Computed values

At the GGA-PBEsol level, Ga3P2As (Cm, monoclinic) shows an average nearest-neighbor distance around Ga (CN = 4) of 2.386 Å.